* InGaZnO$_{4}$ (amorphous, low density, 5.53 g/cm³), O atom (bonded to 4 In; 3.28 Å from the defect) at an O vacancy holding one H (charge +1; as H on metal; the missing O was bonded to 2 In, 1 Ga and 1 Zn; nearest metals Ga at 1.7 Å, Zn at 2.0 Å, In at 2.6 Å, In at 2.9 Å and Ga at 3.2 Å): DFT (r2SCAN) (remark: such values missed their lab check; a learned potential made the glass) ¹⁷O quadrupole coupling constant (C_Q) 2.71 MHz, electric field gradient asymmetry parameter 0.51
* amorphous oxide with a metal composition of In:Ga:Zn = 2:1:2, O atom (neighbours Ga at 1.93 Å (which has 4 O), Zn at 1.98 Å (4 O), Zn at 1.99 Å (5 O), In at 2.17 Å (6 O); 2.52 Å from the defect) at an O vacancy (charge 0; the missing O was bonded to 1 In, 1 Ga and 2 Zn; nearest metals Zn at 1.5 Å, Ga at 1.7 Å, In at 1.9 Å, Zn at 2.6 Å and Zn at 3.6 Å): DFT (r2SCAN) (remark: such values missed their lab check; a learned potential made the glass) ¹⁷O quadrupole coupling constant (C_Q) -0.67 MHz, electric field gradient asymmetry parameter 0.67
* amorphous oxide with a metal composition of In:Ga:Zn = 1:2:1, O atom (bonded to 1 In and 2 Ga; 2.75 Å from the defect) at an O vacancy holding two H (charge 0; as two H on metals; the missing O was bonded to 1 In, 2 Ga and 1 Zn; nearest metals Ga at 1.8 Å, Ga at 2.1 Å, In at 2.1 Å, Zn at 2.6 Å and Zn at 3.6 Å): HSE06 on r2SCAN geometries (remark: such values missed their lab check; a learned potential made the glass) ¹⁷O quadrupole coupling constant (C_Q) 6.49 MHz
* amorphous oxide with a metal composition of In:Ga:Zn = 5:1:3, O atom (bonded to 3 In; 3.70 Å from the defect) at an O vacancy holding one H (charge -1; as H on metal; the missing O was bonded to 2 In, 1 Ga and 1 Zn; nearest metals Ga at 2.0 Å, In at 2.2 Å, In at 2.2 Å, Zn at 2.3 Å and In at 3.4 Å): HSE06 on r2SCAN geometries (remark: such values missed their lab check; a learned potential made the glass; it may ionize in a larger cell; metals trap two of the electrons, and in HSE06 such forms are almost never as stable as charge +1) ¹⁷O quadrupole coupling constant (C_Q) -3.97 MHz
* amorphous indium zinc oxide with an atomic In:Zn ratio of 1:2, O atom (bonded to 2 In and 2 Zn; 3.92 Å from the defect) at an O vacancy holding one H (charge +1; as H on metal; the missing O was bonded to 2 In and 2 Zn; nearest metals Zn at 2.0 Å, Zn at 2.1 Å, In at 2.1 Å, In at 2.4 Å and Zn at 3.4 Å): LAK on r2SCAN geometries (remark: such values missed their lab check; a learned potential made the glass) ¹⁷O quadrupole coupling constant (C_Q) -1.75 MHz